First-principles data

According to GLLB-SC, monoclinic tin lead magnesium selenide Sn2PbMg3Se6 (space group C2/m, #12) (remark: doubtful) has an electron band mass of 0.29 m₀.
At the optB88-vdW level, a free-standing 2D crystal of beta-V2O5 (2 layers thick) shows an electron band mass of 0.69 m₀.
According to DFT (LDA), a free-standing 2D crystal of monoclinic W3S4Se2 (space group Cm, #8) (2 layers thick) has an electron band mass of 0.64 m₀.
According to mBJ, orthorhombic BeGeAsP (space group I212121, #24) has an electron band mass of 0.39 m₀.